Computed values

According to MACE-MPA-0 (machine-learned potential), V2TiZr2N5 [R3m] has a shear modulus (Hill average) of 107.0 GPa, a Young's modulus (Hill average) of 278.0 GPa, an elastic constant C11 of 360.4 GPa, an elastic constant C12 of 150.2 GPa, an elastic constant C13 of 171.8 GPa and an elastic constant C33 of 367.9 GPa.
At the PET-OMat-S (machine-learned potential) level, CoNiFe6 [Cmmm] shows a shear modulus (Hill average) of 63.42 GPa, a Young's modulus (Hill average) of 167.5 GPa, a Poisson's ratio (Hill average) of 0.321, a longitudinal speed of sound in a polycrystal of 5.409 km/s, a transverse speed of sound in a polycrystal of 2.779 km/s and an elastic Debye temperature of 411.2 K.
According to SevenNet-0 (machine-learned potential), PdNi2AuIn6 [Pm] has a shear modulus (Hill average) of 14.72 GPa, a Young's modulus (Hill average) of 41.64 GPa, a Poisson's ratio (Hill average) of 0.414, a longitudinal speed of sound in a polycrystal of 3.307 km/s, a transverse speed of sound in a polycrystal of 1.264 km/s and an elastic Debye temperature of 157.3 K.
At the PET-OMat-S (machine-learned potential) level, Zn2P2O7 [P2_1/c] shows a shear modulus (Hill average) of 37.13 GPa, a Young's modulus (Hill average) of 94.85 GPa, a Poisson's ratio (Hill average) of 0.277, a longitudinal speed of sound in a polycrystal of 5.531 km/s, a transverse speed of sound in a polycrystal of 3.071 km/s and an elastic Debye temperature of 448.8 K.
At the MACE-MPA-0 (machine-learned potential) level, CoRu2Ni3GeSi5 [P4mm] shows a shear modulus (Hill average) of 67.83 GPa, a Young's modulus (Hill average) of 179.7 GPa and a Poisson's ratio (Hill average) of 0.325.
At the r2SCAN level, Ca6IrO [P-31m] shows a shear modulus (Hill average) of 8.84 GPa, a Young's modulus (Hill average) of 23.61 GPa, an elastic constant C11 of 41.58 GPa, an elastic constant C12 of 12.12 GPa, an elastic constant C13 of 8.21 GPa and an elastic constant C33 of 82.54 GPa.
At the EAM (force field) level, PtCo3Pd [Imm2] shows a shear modulus (Hill average) of 59.77 GPa, a Young's modulus (Hill average) of 163.6 GPa, a Poisson's ratio (Hill average) of 0.369, a longitudinal speed of sound in a polycrystal of 4.781 km/s, a transverse speed of sound in a polycrystal of 2.179 km/s and an elastic Debye temperature of 314.1 K.
At the PET-OMat-S (machine-learned potential) level, Mg2VO3 [P-3m1] (remark: doubtful: it relaxed to a cell whose proportions differ from the given one's by over 8%) shows a shear modulus (Hill average) of 98.85 GPa, a Young's modulus (Hill average) of 242.3 GPa, an elastic constant C11 of 281.6 GPa, an elastic constant C12 of 81.33 GPa, an elastic constant C13 of 83.48 GPa and an elastic constant C33 of 264.2 GPa.
At the HSE06 level, CaPdPO6 [P312] shows a shear modulus (Hill average) of 65.74 GPa, a Young's modulus (Hill average) of 169.2 GPa, an elastic constant C11 of 311.8 GPa, an elastic constant C12 of 135.3 GPa, an elastic constant C13 of 66.24 GPa and an elastic constant C33 of 146.9 GPa.
According to PET-MAD-S 1.6 (machine-learned potential), Cu4TiPbS4Se2 [Cm] has a shear modulus (Hill average) of 18.31 GPa, a Young's modulus (Hill average) of 50.36 GPa, a Poisson's ratio (Hill average) of 0.375, a longitudinal speed of sound in a polycrystal of 4.152 km/s, a transverse speed of sound in a polycrystal of 1.856 km/s and an elastic Debye temperature of 227.0 K.
At the MACE-MPA-0 (machine-learned potential) level, Ni6Ag2SnPb11 [Pm] shows a shear modulus (Hill average) of 22.41 GPa, a Young's modulus (Hill average) of 59.54 GPa, a Poisson's ratio (Hill average) of 0.328, a longitudinal speed of sound in a polycrystal of 2.881 km/s, a transverse speed of sound in a polycrystal of 1.457 km/s and an elastic Debye temperature of 170.2 K.
At the MACE-MPA-0+D3(BJ) (machine-learned potential) level, LiH2OCl [Pmma] shows a shear modulus (Hill average) of 15.78 GPa, a Young's modulus (Hill average) of 40.52 GPa, a Poisson's ratio (Hill average) of 0.284, a longitudinal speed of sound in a polycrystal of 5.489 km/s, a transverse speed of sound in a polycrystal of 3.015 km/s and an elastic Debye temperature of 442.6 K.
According to SevenNet-0 (machine-learned potential), Mn7Co [I4/mmm] has a shear modulus (Hill average) of 54.26 GPa, a Young's modulus (Hill average) of 151.7 GPa, an elastic constant C11 of 275.6 GPa, an elastic constant C12 of 217.4 GPa, an elastic constant C13 of 239.5 GPa and an elastic constant C33 of 303.6 GPa.
At the r2SCAN level, Li3AgY4Se8 [P-3m1] shows a shear modulus (Hill average) of 23.79 GPa, a Young's modulus (Hill average) of 61.02 GPa, an elastic constant C11 of 102.1 GPa, an elastic constant C12 of 33.06 GPa and an elastic constant C13 of 17.33 GPa.
According to r2SCAN, Ga4As3Sb [P-4m2] has a shear modulus (Hill average) of 42.82 GPa, a Young's modulus (Hill average) of 105.8 GPa, an elastic constant C11 of 131.1 GPa, an elastic constant C12 of 21.28 GPa and an elastic constant C13 of 46.51 GPa.
At the PET-OMAD-S (machine-learned potential) level, Ag8Sn [I4/mmm] shows a shear modulus (Hill average) of 32.14 GPa, a Young's modulus (Hill average) of 87.50 GPa, an elastic constant C11 of 153.6 GPa, an elastic constant C12 of 68.33 GPa, an elastic constant C13 of 90.45 GPa and an elastic constant C33 of 139.9 GPa.
According to MACE-MPA-0 (machine-learned potential), PbB2Te4 [I422] has a shear modulus (Hill average) of 17.32 GPa, a Young's modulus (Hill average) of 43.87 GPa, an elastic constant C11 of 45.48 GPa, an elastic constant C12 of 23.00 GPa, an elastic constant C13 of 15.96 GPa and an elastic constant C33 of 87.88 GPa.
At the PET-OMat-S (machine-learned potential) level, UCoP2 [I4/mmm] shows a shear modulus (Hill average) of 70.20 GPa, a Young's modulus (Hill average) of 177.4 GPa, an elastic constant C11 of 227.2 GPa, an elastic constant C12 of 52.56 GPa, an elastic constant C13 of 104.5 GPa and an elastic constant C33 of 151.1 GPa.
According to PBEsol+U, CaMnF6 [P312] has a shear modulus (Hill average) of 18.28 GPa, a Young's modulus (Hill average) of 49.62 GPa, a largest spin moment on one atom of 2.847 μB, an energy relative to the R-3 structure of 6.89 meV/atom, a Poisson's ratio (Hill average) of 0.357 and a longitudinal speed of sound in a polycrystal of 4.971 km/s.
According to PET-OMat-S (machine-learned potential), Mg6MnAs2 [P-62m] has a shear modulus (Hill average) of 26.25 GPa, a Young's modulus (Hill average) of 68.29 GPa, an elastic constant C11 of 96.89 GPa, an elastic constant C12 of 43.74 GPa, an elastic constant C13 of 40.20 GPa and an elastic constant C33 of 76.54 GPa.
According to MACE-MPA-0 (machine-learned potential), ScInAl2O6 [P-3m1] has a shear modulus (Hill average) of 94.66 GPa, a Young's modulus (Hill average) of 242.9 GPa, an elastic constant C11 of 289.8 GPa, an elastic constant C12 of 137.9 GPa, an elastic constant C13 of 131.6 GPa and an elastic constant C33 of 299.5 GPa.
At the PET-OMAD-S (machine-learned potential) level, NbRu4Al3 [P4/mmm] shows a shear modulus (Hill average) of 104.2 GPa, a Young's modulus (Hill average) of 268.7 GPa, an elastic constant C11 of 358.0 GPa, an elastic constant C12 of 131.0 GPa, an elastic constant C13 of 147.9 GPa and an elastic constant C33 of 349.4 GPa.
At the PBEsol level, TiPtSi [P-62m] shows a shear modulus (Hill average) of 100.9 GPa, a Young's modulus (Hill average) of 260.2 GPa, an elastic constant C11 of 349.4 GPa, an elastic constant C12 of 146.4 GPa, an elastic constant C13 of 143.6 GPa and an elastic constant C33 of 290.3 GPa.
According to rev-vdW-DF2, SbSeBr [P63mc] has a shear modulus (Hill average) of 13.18 GPa, a Young's modulus (Hill average) of 33.42 GPa, an elastic constant C11 of 55.54 GPa, an elastic constant C12 of 21.76 GPa and an elastic constant C13 of 12.25 GPa.
According to SevenNet-0 (machine-learned potential), FeIr3Ni2 [Cmmm] has a shear modulus (Hill average) of 82.56 GPa, a Young's modulus (Hill average) of 227.1 GPa, a Poisson's ratio (Hill average) of 0.376, a longitudinal speed of sound in a polycrystal of 5.030 km/s, a transverse speed of sound in a polycrystal of 2.246 km/s and an elastic Debye temperature of 323.5 K.
At the PET-OMat-S (machine-learned potential) level, Hf2Rh2Zn [P4/mbm] shows a shear modulus (Hill average) of 24.00 GPa, a Young's modulus (Hill average) of 68.07 GPa, an elastic constant C11 of 143.0 GPa, an elastic constant C12 of 131.2 GPa, an elastic constant C13 of 132.4 GPa and an elastic constant C33 of 184.2 GPa.
According to MACE-MPA-0 (machine-learned potential), Mn2Pt3Au3 [Pmmm] has a shear modulus (Hill average) of 53.11 GPa, a Young's modulus (Hill average) of 144.2 GPa, a Poisson's ratio (Hill average) of 0.358, a longitudinal speed of sound in a polycrystal of 3.820 km/s, a transverse speed of sound in a polycrystal of 1.798 km/s and an elastic Debye temperature of 237.8 K.
At the SevenNet-0 (machine-learned potential) level, Co4Pt4Ni [I4/mmm] shows a shear modulus (Hill average) of 68.90 GPa, a Young's modulus (Hill average) of 187.4 GPa, an elastic constant C11 of 342.1 GPa, an elastic constant C12 of 143.6 GPa, an elastic constant C13 of 194.7 GPa and an elastic constant C33 of 264.9 GPa.
According to PET-OMAD-S (machine-learned potential), zincblende SnGe has a shear modulus (Hill average) of 25.38 GPa, a Young's modulus (Hill average) of 64.96 GPa, an energy relative to the P21 structure of -67.03 meV/atom, a Poisson's ratio (Hill average) of 0.280, a Vickers hardness (empirical estimate) of 3.832 GPa and a longitudinal speed of sound in a polycrystal of 3.860 km/s.
At the PET-OMat-S (machine-learned potential) level, Ti8Co4SnSb3 [Cm] shows a shear modulus (Hill average) of 51.08 GPa, a Young's modulus (Hill average) of 133.3 GPa, a Poisson's ratio (Hill average) of 0.305, a longitudinal speed of sound in a polycrystal of 5.228 km/s, a transverse speed of sound in a polycrystal of 2.768 km/s and an elastic Debye temperature of 357.1 K.
At the PET-OMat-S (machine-learned potential) level, Cr4IrRhSi2 [P-4m2] shows a shear modulus (Hill average) of 90.37 GPa, a Young's modulus (Hill average) of 237.1 GPa, an elastic constant C11 of 330.1 GPa, an elastic constant C12 of 151.8 GPa, an elastic constant C13 of 148.3 GPa and an elastic constant C33 of 335.3 GPa.
At the EAM (force field) level, Pt4NiCu5 [C2/m] shows a shear modulus (Hill average) of 48.31 GPa, a Young's modulus (Hill average) of 132.9 GPa, a Poisson's ratio (Hill average) of 0.376, a longitudinal speed of sound in a polycrystal of 3.947 km/s, a transverse speed of sound in a polycrystal of 1.762 km/s and an elastic Debye temperature of 256.1 K.